DFT results

Crystal	Space group	Case	Theory	Mean distance from B to 3 N neighbours (for the defect's B) [Å]
BN	F-43m	B on N's site, charge +4, C3v symmetry	PBEsol at r2SCAN's lattice	1.582
wurtzite GaN	P6₃mc	boron at the gallium position paired with arsenic at the nitrogen position, charge +1, Cs symmetry	HSE06 at r2SCAN's lattice	1.568